Simulation summary

Compound & Symmetry & System & Functional & Result \\
\hline
trigonal SrY2S3 & P-3m1 & P3m1 ordered phase, 17% dissimilar pairs & MACE-MPA-0 (machine-learned potential) & volume 23.1 Å³/atom \\
tetragonal Co2Mo2Si3Ge & P4mm & - & DFT (PBEsol) & volume 12.4 Å³/atom \\
LaPt4NiGa2 & R-3m & - & PET-OMat-S (machine-learned potential) & shear modulus (Hill average) 34.46 GPa; Young's modulus (Hill average) 95.04 GPa; elastic constant C11 208.0 GPa; elastic constant C12 136.0 GPa; elastic constant C13 91.07 GPa; elastic constant C33 155.8 GPa \\
tetragonal Na2InH5 & P4/mmm & - & PET-OMAD-S (machine-learned potential) & volume 14.4 Å³/atom \\